Calculated properties

* CaH2 (Fm-3m), started as Pbcn: DFT (PBEsol) energy difference ΔE vs. the rutile-type polymorph -111.9 meV per atom